WTa4Ti in No. 12
functional: DFT (r2SCAN)
shear modulus: 73.1 GPa
Young modulus: 195 GPa
Poisson ratio (ν): 0.34
ρ: 15.1 g/cm3
bulk modulus B: 198 GPa
universal anisotropic index: 0.13